crystal  system  method  remark  result
disordered RuO2 layer on Ru(0001), with 3.8 OH per nm² (a model of ruthenium's native oxide)  reaction Ru(chd)(CO)3 → RuC9H8O3* (in which its C bonds to the surface's O; Ru(chd)(CO)3 = tricarbonyl(1,3-cyclohexadiene)ruthenium), 1.57 nm² cell  optB88-vdW//r2SCAN+rVV10  r2SCAN+rVV10 missed its lab check on barriers; its electronic state is in doubt; one patch of a glass that a learned potential made  ΔE_TS (vs. separated reactants) -0.79 eV
bare W(110)  isopropoxodimethylaluminium adsorbed on a full inhibitor layer of butanethiol (bound by BuSH → C4H9S* + ½ H2; 6.1 per nm²), less one molecule per cell,, 1.48 nm² cell  optB88-vdW//r2SCAN+rVV10  not checked against measurements; the reference layer relaxed to a lower form  E_ads of the molecule (negative = bound) -0.75 eV
amorphous Al2O3 with 7.2 OH per nm²  Mo(CO)6 adsorbed on a full inhibitor layer of octylphosphonic acid (bound by OctPO3H2 → OctPO3H2*; 4.5 per nm²), less one molecule per cell,, 1.11 nm² cell  transition-state theory on ωB97M-V//r2SCAN+rVV10  not checked against measurements; one patch of a glass that a learned potential made; the reference layer relaxed to a lower form; the slab has a lower form; with estimated vibrations  activation energy for molecular desorption from the Arrhenius equation at 250 °C 0.57 eV; log10 of the molecular desorption rate constant in s⁻¹ at 150 °C 9.6; log10 of the molecular desorption rate constant in s⁻¹ at 250 °C 10.9; log10 of the molecular desorption rate constant in s⁻¹ at 350 °C 11.8
Mo (110), bare  reaction MoO2Cl2 → MoO2Cl* + Cl* at a full inhibitor layer of octylphosphonic acid (bound by OctPO3H2 → PC8H18O3* + ½ H2; 5.9 per nm²), surface cell area 1.54 nm²  r2SCAN+rVV10  not checked against measurements; its electronic state is in doubt; the inhibitors move aside, over an unknown barrier; the top may be a constrained point on the way into the layer  ΔE_TS (vs. separated reactants) 5.79 eV